Computed values

Calculations on NaZnP (#216) with HSE06 hybrid DFT yield a calculated min. direct gap of 1.56 eV.
Calculations on GaB2F7 (#1) with r²SCAN+rVV10 yield a volume of 13.2 A^3/atom.
With r2SCAN meta-GGA, we obtain for K2TcH9 (P-62m) a maximum thickness-extensional electromechanical coupling k_t² of 1.1 %, a d33,max of 9.1 pC/N, an e33,max of 0.15 C/m², a max. clamped-film piezoelectric constant e31,f of 0.23 C/m², a g33,max of 137.0 mV m/N and a (e31,f²/ε)_max of 0.8 GPa.
With r²SCAN, of the electrons alone, we obtain for LiTlO2 (#166) an index of refraction of 2.239 and a double refraction of 0.291.
With DFT (PBEsol), we obtain for CsTlO2 (#166) an electron-phonon coupling constant λ at a doping of 0.1 electrons per atom of 1.11, an ω_log at an electron doping of 0.1 e/atom of 13.8 meV, a critical temperature for superconductivity in anisotropic theory under n-type doping of 0.1 electrons per atom of 13.7 K and a superconducting transition temperature at a doping of 0.1 electrons per atom of 13.5 K.
With r²SCAN+rVV10, we obtain for ThOSe (#129) (remark: without LO-TO splitting) a highest phonon wavenumber at q = 0 (without LO–TO splitting) of 450 cm^-1.
Calculations on ScAlCl6 (R3) with r²SCAN+rVV10 yield a maximum phonon frequency ω_max at the Gamma point (no NAC) of 400 cm^-1, a dominant Raman peak position (120–400 cm⁻¹ window) of 289 cm^-1, a Raman scattering efficiency of the strongest peak in the 120–400 cm⁻¹ range of 131.1 10⁻⁹ per cm and steradian, a Raman efficiency summed over all non-longitudinal modes between 120 and 400 cm⁻¹ of 285.2 10⁻⁹ per cm and steradian and a fraction of the full spectrum's integrated Raman intensity due to the strongest line from 120 to 400 cm⁻¹ of 43 %.
Calculations on Na2BeCl4 (Pmn21) with r²SCAN, for one domain at 0 K (remark: relaxed again to an a axis 11% shorter than its try's) yield an unsigned longitudinal piezoelectric modulus d in the c direction of 8.7 pC/N.
Calculations on HfGeO4 (#141) with HSE06 hybrid DFT yield a total magnetic moment per atom of 0.00 μ_B/atom.
With r²SCAN+rVV10, we obtain for orthorhombic RuB2 a volumetric mass density of 7.61 g/cm³, an energy relative to competing phases of -14 meV/atom, a cohesive energy of 6.74 eV/atom and a density of states at the Fermi energy of 0.18 per eV per atom. In experiments on it, the density is 7.567 g/cm³ (X-ray).
With PET-OMAD, Reuss's bound at 300 K, on a structure that the potential relaxed and DFT didn't, we obtain for Y3Tc2Si3 (Cmcm) a KR (300 K, MLIP) of 114 GPa.
With r²SCAN+rVV10, we obtain for Mg3Si2O5(OH)4 (#157) an E_f of -2.46 eV/atom. In the lab, Mg3Si2O5(OH)4 (phase not stated) shows a formation enthalpy of -2.5114 eV/atom (298 K).